Computed values

Crystal	Symmetry	System	Theory	Strain energy [meV per atom]	Average in-plane stress (tensile positive) [GPa]
Y2AlInO6	Cm	-1% biaxial strain in the (100) plane	r²SCAN	2.275	-2.885